intermetallic Ti2TaBi [P4/mmm], (110)-oriented surface, 9.8 Å thick | HSE06 hybrid DFT (remark: doubtful: it includes the strain energy of another functional's geometry) | surface energy 1.35 J m-2